Calculated properties

| Crystal | Symmetry | System | Functional | Remark | Result |
|---|---|---|---|---|---|
| Au3Ag2 | C2/m | +2.4% biaxial strain in the (001) plane | EAM (force field) | without LO-TO splitting | ω_max(Γ) 153 cm^-1 |
| LaPt2Si | R-3m | - | PBEsol | - | density of states within about 0.2 eV of the Fermi energy 0.447 states/eV per atom; Fermi velocity averaged over the Fermi surface 6.169 10⁵ m/s; Hill shear modulus 35.04 GPa; VRH Young's modulus 96.22 GPa; c11 205.1 GPa; c12 111.5 GPa |
| HfRuI6 | P-31m | +0.75% (0001) biaxial strain | r2SCAN+D3(BJ) | - | lowest optical phonon frequency at Γ (imaginary shown as negative) -47.63 cm^-1 |
| In4NAs3 | P3m1 | - | HISS | - | mean atomic volume 24 Å^3/atom |
| GaSnSb | P-3m1 | -3% [1-100] uniaxial strain | OFR2 | - | density of states within about 0.2 eV of the Fermi energy 0.036 states/eV per atom; ΔE vs. the undeformed cell 5.911 meV atom⁻¹; uniaxial stress σ (positive in tension) -2.006 GPa |
| MgZnGeS4 | I-4 | +1.2% uniaxial strain along [110] | r2SCAN+SOC | - | ΔE vs. the undeformed cell 0.646 meV atom⁻¹; uniaxial stress σ (positive in tension) 0.786 GPa |
| Sr2Zn2In2Al3Ga | C2 | - | N12 | - | density of states within about 0.2 eV of the Fermi energy 0.249 states/eV per atom |
| TaRu3Co2 | P-6m2 | - | r2SCAN | without LO-TO splitting | ω_max(Γ) 263 cm^-1 |
| Ca3Zn2Ga | P4/mmm | -1% (100) biaxial strain | WC | - | density of states within about 0.2 eV of the Fermi energy 0.509 states/eV per atom; ΔE vs. the undeformed cell 1.028 meV atom⁻¹; average in-plane stress (tensile positive) -0.604 GPa |
| Ti2Ta2N3 | I4/mmm | - | vdW-DF-cx | - | density of states within about 0.2 eV of the Fermi energy 0.503 states/eV per atom |
| Zr3N | R-3c | - | MACE-MPA-0 (machine-learned potential) | - | lowest optical phonon frequency at Γ (imaginary shown as negative) 91.37 cm^-1 |
| TaPd5 | Cmmm | - | r2SCAN | - | calculated density 13.01 g/cc; mean NN distance 2.721 Å; lattice parameter a 3.952 Å; cell length b 11.62 Å; unit cell dimension c 3.962 Å; Ta-site bond length averaged over the 12 nearest neighbours 2.751 Å |
| TiNbCN | P4/mmm | - | LDA | - | calculated band gap Eg 0.0 eV |
| NbMoSe3Te | P3m1 | - | r2SCAN+rVV10+SOC | - | calculated band gap Eg 0.0 eV |
| SnSi5C2 | Amm2 | - | PET-OMAD-S (machine-learned potential) | - | heat of formation 0.4 eV atom⁻¹ |
| RbInO2 | R3m | lattice fixed to that of KInO2 | HSE06 | - | calculated band gap Eg 4.1 eV |
| FePt2Mn | C2/m | - | PBEsol | - | density of states within about 0.4 eV of the Fermi energy 1.007 states/eV per atom; spin polarization near EF -10.93 %; maximum zone-centre vibrational frequency of the computational cell 253.5 cm^-1; maximum spin magnetic moment on a single atom 3.347 μB |
| Sr4PBiO | I4mm | - | r2SCAN-L | doubtful | hole effective mass (harmonic mean over directions) 0.371 m0 |
| Ti2TaMoNb2C6 | C2 | - | r2SCAN | doubtful: the cell and its end members may not have kept one structure | mixing enthalpy with respect to Imm2 TiTaNbC3 and Imm2 TiMoNbC3 -3.687 meV atom⁻¹ |
| HfZrMoRh | P4mm | - | PET-OMat-S (machine-learned potential) | without LO-TO splitting | ω_max(Γ) 205 cm^-1 |
| Rb2YGaBr6 | R-3 | - | revTPSS | doubtful: it includes the strain energy of another functional's geometry | heat of formation -1.7 eV atom⁻¹ |
| zinc tin trioxide | Pnma | - | PBEsol | doubtful | direction-averaged optical dielectric constant 5.161; directionally averaged long-wavelength refractive index 2.272 |
| NbTa2Mo3 | Amm2 | - | r2SCAN+SOC | - | density of states within about 0.2 eV of the Fermi energy 0.646 states/eV per atom |
| YNiHgSi2 | I-4m2 | - | LAK | - | density of states within about 0.2 eV of the Fermi energy 0.236 states/eV per atom |
| Ta4Nb3 | R-3m | - | r2SCAN | - | mean atomic volume 18 Å^3/atom |
| Zn2GeSiN4 | Pm | - | PBEsol | - | compression modulus 169 GPa |
| HfZr3Zn4 | Im-3m | - | PBEsol | - | lowest optical phonon frequency at Γ (imaginary shown as negative) 59.51 cm^-1 |
| CdZn4S3Te2 | R3m | at 1 GPa | PBEsol | - | mean atomic volume 23 Å^3/atom |
| Mg2Zn5S7 | R3m | - | PBEsol | without LO-TO splitting | ω_max(Γ) 413 cm^-1 |
| Al3P2As | I-4m2 | - | HSE06 | - | calculated min. direct gap 2.595 eV |
| SrScSn | P4/nmm | - | PBEsol | - | density of states within about 0.2 eV of the Fermi energy 1.365 states/eV per atom; Hill shear modulus 20.94 GPa; VRH Young's modulus 53.58 GPa; c11 75.52 GPa; c12 11.75 GPa; c13 33.25 GPa |
| Mg4VO5 | I4/m | - | LDA (VWN) | not the ground state | calculated band gap Eg 0.3 eV |